Q: What does DFT-PBE give for substitutional cerium on the lanthanum site in tetragonal lanthanum dicarbide (1 in 8)?
A: The energy of substitution is 0.20 eV.

Task: estimate the PET-MAD-S 1.6 (machine-learned potential) result for As substituting for Si (site 4 of 5) in Sn5Ge2Si5 in Pmm2 (1 in 10).
Answer: energy of substitution 0.01 eV

Q: What does RPBE give for Zr substituting for Y in LaYAl2O6 in R32 (1 in 4) (remark: doubtful: it includes the strain energy of another functional's geometry)?
A: The energy of substitution is 3.33 eV.

Q: What does revTPSS give for substitutional mercury on the gallium site in orthorhombic ordered Ga0.5Al0.5N in Pmc21 (1 in 8) (remark: doubtful: it includes the strain energy of another functional's geometry)?
A: The energy of substitution is 5.17 eV.

Task: estimate the DFT-PBEsol result for substitutional molybdenum on the zirconium site in trigonal Ti2ZrN3 in P-3m1 (1 in 4).
Answer: energy of substitution 2.75 eV

Q: What does DFT-PBE give for substitutional selenium on the arsenic site in rhombohedral ordered AlP0.75As0.25 in R3m (1 in 4)?
A: The energy of substitution is 0.29 eV.

Task: estimate the r2SCAN+D3(BJ) result for O substituting for N in Ge3N4 in I-43d (1 in 16) (remark: doubtful: it includes the strain energy of another functional's geometry).
Answer: energy of substitution -0.23 eV

Task: estimate the DFT-PBEsol result for substitutional bismuth on the germanium site in orthorhombic platinum digermanide in Pnnm (1 in 16).
Answer: energy of substitution 0.51 eV